First-principles data

Q: What does r2SCAN meta-GGA give for CSi7 (Pmm2)?
A: The Voigt–Reuss–Hill shear modulus is 79.30 GPa, the isotropic Young's modulus in the Voigt–Reuss–Hill (VRH) scheme is 191.5 GPa, the νH is 0.208, the empirically estimated Vickers hardness is 11.97 GPa, the longitudinal sound velocity vl (polycrystalline) is 9.266 km/s and the S-wave velocity of the polycrystalline material is 5.628 km/s.

Q: What does PBE+D3(BJ) give for ordered Sb2Se1.5Te1.5 (Pmn21) (+0.5% biaxial strain in the (010) plane)?
A: The unit-cell edge length a is 4.134 Å, the unit cell dimension b is 12.05 Å, the length of lattice vector c is 11.64 Å, the crystallographic density Dx is 6.341 g/cm³, the mean NN distance is 2.787 Å and the minimum distance from Sb to its nearest neighbors is 2.640 Å.

Q: What does DFT (PBE) give for HfTi2N3 (I4/mmm)?
A: The cell volume per atom is 10.4 Å³/atom.

Q: What does DFT (PBEsol) give for a two-dimensional crystal of indium oxychloride?
A: The EA is 4.91 eV.

Task: estimate the DFT (PBE) result for ordered HgS0.2Se0.8 (R3m) (+2% uniaxial strain along [0001]).
Answer: cell volume per atom 30.5 Å³/atom

Q: What does PET-OMAD-S (machine-learned potential) give for ordered Ge0.125Si0.875 (R3) (-0.5% biaxial strain in the (0001) plane)?
A: The cell volume per atom is 18.2 Å³/atom.

Q: What does PET-MAD-S 1.6 (machine-learned potential) give for SnSi5C3Ge3 (P3m1) (remark: without LO-TO splitting)?
A: The highest-frequency Γ mode without LO–TO splitting is 799 cm-1.

Q: What does GFN1-xTB (tight binding) give for ordered Ga0.75Al0.25P0.5As0.5 (Cm) (-0.75% uniaxial strain along [001])?
A: The strain energy Es is 0.332 meV per atom and the σ (uniaxial, tension positive) is -0.651 GPa.

Q: What does DFT (PBEsol) give for Ta3VO10 (Amm2) (remark: doubtful: the cell's symmetry or starting geometry may have kept it from a lower structure)?
A: The mean NN distance is 1.823 Å and the minimum distance from O to its nearest neighbors is 1.728 Å.

Task: estimate the DFT (PBE) result for GdGa3O6 (Cm) (+2.4% biaxial strain in the (001) plane).
Answer: cell volume per atom 13.1 Å³/atom

Q: What does DFT-LDA give for W3TaS2Se6 (Pm)?
A: The DOS near EF (about ±0.4 eV) is 0.244 states/eV per atom.

Q: What does EAM (force field) give for FePtNi3 (I4mm)?
A: The lowest zone-centre optic mode frequency (negative when imaginary) is 96.05 cm-1.

Task: estimate the DFT (PBEsol) result for MgZnS2 (R3m).
Answer: cell volume per atom 20.8 Å³/atom

Task: estimate the DFT (PBEsol) result for HfSi5C3Ge3 (P3m1).
Answer: formation energy 0.05 eV per atom

Q: What does PET-MAD-S 1.6 (machine-learned potential) give for ZrSnSi8C10 (R3m)?
A: The lowest zone-centre optic mode frequency (negative when imaginary) is 26.96 cm-1.

Task: estimate the PET-OMAD-S (machine-learned potential) result for a two-dimensional crystal of hafnium ditelluride (remark: without LO-TO splitting).
Answer: highest-frequency Γ mode without LO–TO splitting 186 cm-1

Task: estimate the DFT (PBE) result for a two-dimensional crystal of ordered Hf0.5Ti0.5SSe (+2.4% uniaxial strain along a shortest lattice vector, other dimensions held).
Answer: E_vac − E_VBM 5.56 eV

In experiments on ScN (Fm-3m), the Debye temperature is 721 K.
Q: What does DFT (PBEsol) give for rock-salt scandium mononitride?
A: The longitudinal sound velocity vl (polycrystalline) is 9.968 km/s, the S-wave velocity of the polycrystalline material is 6.159 km/s and the elastic-constant Debye temperature TD is 904.5 K.

Task: estimate the MACE-MPA-0 (machine-learned potential) result for ordered RuGe0.25Si0.75 (R3).
Answer: Voigt–Reuss–Hill shear modulus 107.2 GPa, isotropic Young's modulus in the Voigt–Reuss–Hill (VRH) scheme 266.0 GPa, second-order elastic constant C11 341.5 GPa, second-order elastic constant C12 110.4 GPa, second-order elastic constant C13 73.09 GPa and second-order elastic constant C33 341.1 GPa

Task: estimate the PET-MAD-S 1.6 (machine-learned potential) result for GeSiO4 (C2) (-1.5% uniaxial strain along [100]).
Answer: cell volume per atom 15.3 Å³/atom

Task: estimate the optB88-vdW result for SnNbS2Se2 (P3m1).
Answer: cell volume per atom 23.6 Å³/atom

Q: What does DFT (PBEsol) give for FeNiB2 (Pmc21)?
A: The cell volume per atom is 7.7 Å³/atom.

Task: estimate the TPSS result for NaCl-type hafnium monocarbide (-2% uniaxial strain along [001]).
Answer: calculated band gap Eg 0.00 eV

Task: estimate the PET-MAD-S 1.6 (machine-learned potential) result for YSc3Al2N6 (Cm).
Answer: bulk modulus 158 GPa